First-principles data

formula, symmetry, functional, result
AlFeIr2, P4/mmm, r2SCAN, n(Ir 5d) per atom summed over filled states 8.2; centroid of the occupied Ir 5d PDOS (EF = 0) -3.98 eV; n(Fe 3d) per atom summed over filled states 6.4; centroid of the occupied Fe 3d PDOS (EF = 0) -4.44 eV; n(Al 3p) per atom summed over filled states 2.3; centroid of the occupied Al 3p PDOS (EF = 0) -5.43 eV
C8H9NO5S, P-1, r²SCAN+rVV10, n(C 2p) per atom summed over filled states 2.5; VBM-referenced center of mass of the occupied C 2p partial DOS -5.52 eV; n(H 1s) per atom summed over filled states 0.5; VBM-referenced center of mass of the occupied H 1s partial DOS -6.55 eV; n(O 2p) per atom summed over filled states 4.7; VBM-referenced center of mass of the occupied O 2p partial DOS -4.22 eV
Ag2Te2Se, P-1, r²SCAN+rVV10, n(Ag 4d) per atom summed over filled states 9.8; centroid of the occupied Ag 4d PDOS (EF = 0) -4.37 eV; n(Te 5s) per atom summed over filled states 1.9; centroid of the occupied Te 5s PDOS (EF = 0) -11.25 eV; n(Te 5p) per atom summed over filled states 4.3; centroid of the occupied Te 5p PDOS (EF = 0) -3.00 eV
C22H20Br2N4O6S2, P-1, r²SCAN+rVV10, n(C 2p) per atom summed over filled states 2.8; VBM-referenced center of mass of the occupied C 2p partial DOS -5.04 eV; n(H 1s) per atom summed over filled states 0.6; VBM-referenced center of mass of the occupied H 1s partial DOS -6.42 eV; n(O 2p) per atom summed over filled states 4.7; VBM-referenced center of mass of the occupied O 2p partial DOS -3.38 eV
Sc2(SeO3)3·3H2O, R3c, r2SCAN, n(O 2p) per atom summed over filled states 4.9; VBM-referenced center of mass of the occupied O 2p partial DOS -2.64 eV
PbSnSe2, P4/mmm, r²SCAN+rVV10, n(Pb 6s) per atom summed over filled states 1.9; centroid of the occupied Pb 6s PDOS (EF = 0) -8.05 eV; n(Pb 6p) per atom summed over filled states 1.6; n(Sn 5s) per atom summed over filled states 1.9; centroid of the occupied Sn 5s PDOS (EF = 0) -6.38 eV; n(Sn 5p) per atom summed over filled states 1.7
Rh3YGe2, P6/mmm, r2SCAN, n(Y 4d) per atom summed over filled states 1.9; centroid of the occupied Y 4d PDOS (EF = 0) -2.71 eV; n(Rh 4d) per atom summed over filled states 8.4; centroid of the occupied Rh 4d PDOS (EF = 0) -2.88 eV; n(Ge 4s) per atom summed over filled states 1.3; centroid of the occupied Ge 4s PDOS (EF = 0) -9.78 eV
Zr2SiAsS2, P-4m2, r2SCAN, n(Zr 4d) per atom summed over filled states 3.0; n(Si 3p) per atom summed over filled states 2.7; n(As 4s) per atom summed over filled states 1.5; centroid of the occupied As 4s PDOS (EF = 0) -12.42 eV; n(As 4p) per atom summed over filled states 3.5; centroid of the occupied As 4p PDOS (EF = 0) -5.10 eV
PuIn3Cs4Br12, Im-3m, r²SCAN+U, n(Cs 5p) per atom summed over filled states 6.0; centroid of the occupied Cs 5p PDOS (EF = 0) -9.38 eV; n(In 5s) per atom summed over filled states 1.5; centroid of the occupied In 5s PDOS (EF = 0) -4.15 eV; n(In 5p) per atom summed over filled states 1.2; n(Pu 6d) per atom summed over filled states 2.0
Cu2Zn(PO4)(OH)3·2H2O, P21/c, r²SCAN+U, n(P 3p) per atom summed over filled states 1.1; VBM-referenced center of mass of the occupied P 3p partial DOS -5.29 eV; n(O 2p) per atom summed over filled states 5.1; VBM-referenced center of mass of the occupied O 2p partial DOS -3.43 eV
AuCuK2I6, I4/mmm, r²SCAN+rVV10, n(K 3p) per atom summed over filled states 6.0; VBM-referenced center of mass of the occupied K 3p partial DOS -13.85 eV; n(Cu 3d) per atom summed over filled states 9.7; VBM-referenced center of mass of the occupied Cu 3d partial DOS -1.90 eV; n(Au 5d) per atom summed over filled states 9.4; VBM-referenced center of mass of the occupied Au 5d partial DOS -4.17 eV
Mo3IrB3, Cmcm, r2SCAN, n(Mo 4d) per atom summed over filled states 5.1; centroid of the occupied Mo 4d PDOS (EF = 0) -3.45 eV; n(Ir 5d) per atom summed over filled states 7.8; centroid of the occupied Ir 5d PDOS (EF = 0) -4.20 eV; n(B 2p) per atom summed over filled states 2.5; centroid of the occupied B 2p PDOS (EF = 0) -5.22 eV
Nb2Ni3Ir3, Pmmm, r2SCAN, n(Nb 4d) per atom summed over filled states 4.2; centroid of the occupied Nb 4d PDOS (EF = 0) -3.84 eV; n(Ni 3d) per atom summed over filled states 8.8; centroid of the occupied Ni 3d PDOS (EF = 0) -2.25 eV; n(Ir 5d) per atom summed over filled states 8.0; centroid of the occupied Ir 5d PDOS (EF = 0) -3.65 eV
TiHf3Sc3N8, R-3m, r2SCAN, n(Sc 3d) per atom summed over filled states 1.4; centroid of the occupied Sc 3d PDOS (EF = 0) -3.75 eV; n(Hf 5d) per atom summed over filled states 2.1; centroid of the occupied Hf 5d PDOS (EF = 0) -4.37 eV; n(Ti 3d) per atom summed over filled states 2.2; centroid of the occupied Ti 3d PDOS (EF = 0) -3.98 eV
Mo3Nb, P4/mmm, r2SCAN, n(Nb 4d) per atom summed over filled states 4.2; centroid of the occupied Nb 4d PDOS (EF = 0) -2.49 eV; n(Mo 4d) per atom summed over filled states 5.2; centroid of the occupied Mo 4d PDOS (EF = 0) -2.54 eV
monoclinic erbium oxyhydroxide, -, r2SCAN, n(Er 5d) per atom summed over filled states 1.2; VBM-referenced center of mass of the occupied Er 5d partial DOS -2.41 eV; n(O 2p) per atom summed over filled states 4.9; VBM-referenced center of mass of the occupied O 2p partial DOS -2.18 eV; n(H 1s) per atom summed over filled states 0.3; VBM-referenced center of mass of the occupied H 1s partial DOS -5.93 eV
Nb6FeNi, I4/mmm, r2SCAN, n(Nb 4d) per atom summed over filled states 4.3; centroid of the occupied Nb 4d PDOS (EF = 0) -2.02 eV; n(Fe 3d) per atom summed over filled states 6.7; centroid of the occupied Fe 3d PDOS (EF = 0) -2.31 eV; n(Ni 3d) per atom summed over filled states 8.7; centroid of the occupied Ni 3d PDOS (EF = 0) -2.27 eV
VMnO3, P-1, r²SCAN+U, n(Mn 3d) per atom summed over filled states 5.1; VBM-referenced center of mass of the occupied Mn 3d partial DOS -2.73 eV; n(V 3d) per atom summed over filled states 3.0; VBM-referenced center of mass of the occupied V 3d partial DOS -3.35 eV; n(O 2p) per atom summed over filled states 5.0; VBM-referenced center of mass of the occupied O 2p partial DOS -4.05 eV
V3Hf2Ge, P6_3/mmc, r2SCAN, n(Ge 4p) per atom summed over filled states 3.3; centroid of the occupied Ge 4p PDOS (EF = 0) -3.29 eV
PdFe2Zr8, C2/m, r2SCAN, n(Zr 4d) per atom summed over filled states 3.1; centroid of the occupied Zr 4d PDOS (EF = 0) -1.78 eV; n(Fe 3d) per atom summed over filled states 6.9; centroid of the occupied Fe 3d PDOS (EF = 0) -1.86 eV; n(Pd 4d) per atom summed over filled states 9.2; centroid of the occupied Pd 4d PDOS (EF = 0) -3.98 eV
Al2W3Si4, C2, r2SCAN, n(W 5d) per atom summed over filled states 5.4; centroid of the occupied W 5d PDOS (EF = 0) -2.87 eV; n(Al 3p) per atom summed over filled states 2.1; centroid of the occupied Al 3p PDOS (EF = 0) -4.74 eV; n(Si 3p) per atom summed over filled states 2.7; centroid of the occupied Si 3p PDOS (EF = 0) -4.60 eV
CuLaAs2, Fmm2, r2SCAN, n(La 5d) per atom summed over filled states 2.1; n(La 4f) per atom summed over filled states 0.2; centroid of the occupied La 4f PDOS (EF = 0) -1.73 eV; n(Cu 3d) per atom summed over filled states 9.7; centroid of the occupied Cu 3d PDOS (EF = 0) -2.88 eV; n(As 4s) per atom summed over filled states 1.6
Sn4InMg, P2_1/c, r2SCAN, n(Sn 5p) per atom summed over filled states 2.5; centroid of the occupied Sn 5p PDOS (EF = 0) -3.12 eV
Ni2MnLa2, Immm, r2SCAN, n(La 5d) per atom summed over filled states 2.5; centroid of the occupied La 5d PDOS (EF = 0) -2.03 eV; n(La 4f) per atom summed over filled states 0.2; centroid of the occupied La 4f PDOS (EF = 0) -1.58 eV; n(Mn 3d) per atom summed over filled states 5.5; centroid of the occupied Mn 3d PDOS (EF = 0) -3.23 eV